Computed values

| compound | symmetry | case | functional | result |
|---|---|---|---|---|
| Mo3S3I (10-11) surface | R-3 | S-terminated, with I beneath | r²SCAN | surface relaxation Δz of the outer S atoms (relative to the slab center, outward positive) 0.07 Å |
| TaWB | Cmcm | (110) surface, ending in half a plane of W over Ta | r²SCAN | electron work function 4.21 eV |
| 3R-MoTe2 | - | Fe-on-Mo substitution (Fe_Mo) | r2SCAN+rVV10 with HSE06 band edges | unpaired electron count at charge +2 0.00; unpaired electron count at charge +1 1; unpaired electron count at charge 0 2; unpaired electron count at charge -1 3; unpaired electron count at charge -2 4 |
| α-Al2O3 | - | Fe interstitial (Fe_i) | HSE06 | zero-phonon transition energy for electron capture by the q = +3 defect 6.33 eV; Franck–Condon relaxation energy on electron trapping by the +3 charge state 1.22 eV; mean phonon energy ħω for electron capture at q = +3 92 meV; lower limit on the Huang–Rhys factor for electron capture by a center of charge +3 13.2; classical electron capture barrier ΔE_b (initial charge +3) 5.37 eV; free-to-bound emission peak (radiative electron capture, initial q = +3) 5.11 eV |